Crystal; System; Method; Remark; Thermochemical threshold at 0 K [eV]
gas-phase dissociative electron attachment e⁻ + GaMe2(tBu) → GaMe2 + tBu⁻; -; ωB97M-V//ωB97X-D3(BJ); not checked against measurements; 2.86
gas-phase dissociative electron attachment e⁻ + GaMePh → GaMe + Ph⁻; -; PBE0-D3(BJ)//ωB97X-D3(BJ); not checked against measurements; 0.96
the gas-phase ion-pair formation e⁻ + Ir(C2H4)2 → Ir(C2H4)⁻ + C2H4⁺ + e⁻; -; PBE0-D3(BJ)//ωB97X-D3(BJ); "not checked against measurements; a ground state's spin is unsure"; 11.93
gas-phase dissociative ionization e⁻ + SiCl3(dmae) → SiCl2(dmae)⁺ + Cl + 2 e⁻; dmae: 2-dimethylaminoethoxo; B2GP-PLYP-D3(BJ)//ωB97X-D3(BJ); not checked against measurements; 9.20
electron-attachment-induced fragmentation of vapor-phase CF3SF5 into SF4CF3⁻ and neutral F; parent molecule: trifluoromethylsulfur pentafluoride; r2SCAN-D4//ωB97X-D3(BJ); not checked against measurements; 0.14
electron-attachment-induced fragmentation of vapor-phase TeO2Cl into TeO2⁻ and neutral Cl; -; CCSD(T)//ωB97X-D3(BJ); not checked against measurements; -1.17
process SiHBr2I(g) + e⁻ → SiHBrI(g) + Br⁺(g) + 2e⁻; -; PBE0-D3(BJ)//ωB97X-D3(BJ); not checked against measurements; 15.49
formation of the Si(SiCl3)⁺/Cl⁻ ion pair (cation rearranged) in electron collisions with free Si(SiCl3)Cl molecules; -; PBE0-D3(BJ)//ωB97X-D3(BJ); not checked against measurements; 8.06
process TeO2Br(g) + e⁻ → TeO2(g) + Br⁺(g) + 2e⁻; -; ωB97M-V//ωB97X-D3(BJ); not checked against measurements; 12.39
process IrH(PF3)(g) + e⁻ → Ir(PF3)(g) + H⁺(g) + 2e⁻; -; CCSD(T)//ωB97X-D3(BJ); "not checked against measurements; includes a large, rough spin-orbit shift"; 16.43
process GeH2Br2(g) + e⁻ → GeHBr2(g) + H⁺(g) + 2e⁻; -; r2SCAN-D4//ωB97X-D3(BJ); not checked against measurements; 16.78
gas-phase dissociative electron attachment e⁻ + AlH(tBu) → AlH⁻ + tBu; -; B2GP-PLYP-D3(BJ)//ωB97X-D3(BJ); not checked against measurements; 1.31
gas-phase dissociative ionization e⁻ + GaH3(NMe3) → GaH2(NMe3) + H⁺ + 2 e⁻; -; r2SCAN-D4//ωB97X-D3(BJ); not checked against measurements; 17.06
gas-phase dissociative ionization e⁻ + Ta(NtBu)Br2 → TaBr2⁺ + NtBu + 2 e⁻; -; PBE0-D3(BJ)//ωB97X-D3(BJ); not checked against measurements; 13.65
SiHBr⁺ + F + 2e⁻ channel in electron ionization of gaseous SiHFBr; -; PBE0-D3(BJ)//ωB97X-D3(BJ); not checked against measurements; 13.96
SiBr⁺ + Br + 2e⁻ channel in electron ionization of gaseous SiBr2; -; B2GP-PLYP-D3(BJ)//ωB97X-D3(BJ); not checked against measurements; 10.88
the gas-phase dissociative ionization e⁻ + Ir(OMe) → Ir⁺ + OCH3 + 2 e⁻; -; PBE0-D3(BJ)//ωB97X-D3(BJ); "not checked against measurements; a ground state's spin is unsure"; 11.53
the gas-phase ion-pair formation e⁻ + H2NCH2CH2NH2 → NH2CH2CH2⁺ (rearranged) + NH2⁻ + e⁻; parent molecule: ethylenediamine; r2SCAN-D4//ωB97X-D3(BJ); not checked against measurements; 8.12
the gas-phase ion-pair formation e⁻ + SeH(OtBu) → SeH⁻ + OtBu⁺ (rearranged) + e⁻; -; ωB97M-V//ωB97X-D3(BJ); not checked against measurements; 5.91
gas-phase DEA pathway of InF2(OH) with InF2⁻ as the ionic fragment and OH as the neutral fragment; -; CCSD(T)//ωB97X-D3(BJ); not checked against measurements; 0.28
the gas-phase dissociative electron attachment e⁻ + TaO2Cl → TaOCl + O⁻; -; PBE0-D3(BJ)//ωB97X-D3(BJ); "not checked against measurements; a ground state's spin is unsure; lacks the spin-orbit correction"; 5.48
the gas-phase dissociative electron attachment e⁻ + FeCp(SiH3)(CO)2 → FeCp(CO)2⁻ + SiH3; -; r2SCAN-D4//ωB97X-D3(BJ); not checked against measurements; 1.11
fragmentation of gaseous Si2HCl5 into SiCl3 and SiHCl2⁻ upon electron capture; parent molecule: pentachlorodisilane; B2GP-PLYP-D3(BJ)//ωB97X-D3(BJ); not checked against measurements; 1.01
the gas-phase dissociative electron attachment e⁻ + AlCl(OH2) → Al(OH2) + Cl⁻; -; CCSD(T)//ωB97X-D3(BJ); "not checked against measurements; a structure keeps a stray imaginary mode"; 1.61
gas-phase DEA pathway of C2H3 with CH2⁻ as the ionic fragment and CH as the neutral fragment; parent molecule: vinyl radical; CCSD(T)//ωB97X-D3(BJ); not checked against measurements; 6.35
gas-phase dissociative ionization e⁻ + GeCl2(NMe3) → GeCl(NMe3)⁺ + Cl + 2 e⁻; -; ωB97M-V//ωB97X-D3(BJ); not checked against measurements; 10.13
electron-attachment-induced fragmentation of vapor-phase VH3 into VH2⁻ and neutral H; -; r2SCAN-D4//ωB97X-D3(BJ); not checked against measurements; 1.55
gas-phase dissociative ionization e⁻ + SiF3(OEt) → SiF3⁺ + OEt + 2 e⁻; -; ωB97M-V//ωB97X-D3(BJ); "not checked against measurements; a structure keeps a stray imaginary mode"; 14.39
gas-phase dissociative electron attachment e⁻ + HfCl2(NEt2) → HfCl2 + NEt2⁻; -; PBE0-D3(BJ)//ωB97X-D3(BJ); not checked against measurements; 3.50
the gas-phase dissociative electron attachment e⁻ + H2NCH2CH2NH2 → NH2CH2CH2⁻ + NH2; parent molecule: ethylenediamine; B2GP-PLYP-D3(BJ)//ωB97X-D3(BJ); not checked against measurements; 3.37
gas-phase dissociative electron attachment e⁻ + SiHMeCl2 → SiMeCl2⁻ + H; -; r2SCAN-D4//ωB97X-D3(BJ); not checked against measurements; 1.74
gas-phase dissociative electron attachment e⁻ + PCl2(NEt2) → PCl2⁻ + NEt2; -; r2SCAN-D4//ωB97X-D3(BJ); not checked against measurements; 1.34